formula; space group; case; functional; remark; result
Bi2Sb2SeTe5; -; sheet; PBE+D3(BJ); doubtful: it includes the strain energy of another functional's geometry; E_mix (reference: BiSbTe3 and BiSbSe3 sheets of the same type) 7.230 meV/atom
NbSSe; -; sheet; PBE; doubtful; work function Φ 5.63 eV
Sn4Ge9Si3; P3m1; -; PBEsol; -; "lattice parameter a 4.131 Å; c lattice constant 27.13 Å"
ordered InSe0.5S0.5; Pmn2_1; -; HSE06@PBE; -; calculated band gap Eg 1.15 eV